DFT results

GW (G0W0 from r2SCAN) run on monoclinic Pb4Cd2S3Se3 (C2/m, No. 12), under uniaxial strain of +2.25% in the [010] direction, other dimensions fixed finished: calculated band gap Eg = 1.02 eV
r2SCAN meta-GGA run on tetragonal Sc3GaN4 (I4/mmm, No. 139), lattice fixed to that of Sc3InN4 finished: calculated band gap Eg = 1.04 eV
r2SCAN meta-GGA run on monoclinic InGa2BAs4 (Pm, No. 6) (remark: doubtful: the gap is so narrow that the bands may be crossed or inverted) finished: calculated band gap Eg = 0.06 eV
GGA-PBEsol run on Ti4PtZn (Cmmm) finished: calculated band gap Eg = 0.00 eV
HLE17 run on trigonal MgZn2P2 (P-3m1, No. 164) finished: calculated band gap Eg = 1.18 eV
HSE06 hybrid DFT run on rhombohedral Ta2GaSi (R3m, No. 160) finished: calculated band gap Eg = 0.00 eV
HSEsol run on Rh2In2Sn (P-3m1), -1.5% biaxial strain in the (0001) plane finished: calculated band gap Eg = 0.00 eV
GGA-PBEsol run on monoclinic Sc4PAsBiSb (P2/m, No. 10) finished: calculated band gap Eg = 0.00 eV
HSE06 hybrid DFT run on tetragonal Zr3ScIn2Al2 (I4mm, No. 107) finished: calculated band gap Eg = 0.00 eV
r2SCAN-L run on orthorhombic ScRhCuAu (Pmmm, No. 47) finished: calculated band gap Eg = 0.00 eV
HSE06+D3(BJ) run on SeF4 (P21), at 0.5 GPa (remark: doubtful: it relaxed to a cell whose proportions differ from the given one's by over 8%) finished: calculated band gap Eg = 6.52 eV
r2SCAN-L run on cubic Co4SnSi7 (P-43m, No. 215) finished: calculated band gap Eg = 0.00 eV